Formula  Space group  Theory  Pressure shift rate of the highest-frequency vibrational mode [cm-1/GPa]  γi of the highest-frequency mode  Minimum phonon Gruneisen parameter with a low-frequency cutoff of 50 cm-1  K [GPa]
defect chalcopyrite Ga2MnS4  -  r²SCAN  8.7  1.09  0.0  44
hexagonal SnGaSr  P63/mmc  r²SCAN  5.3  1.08  0.2  41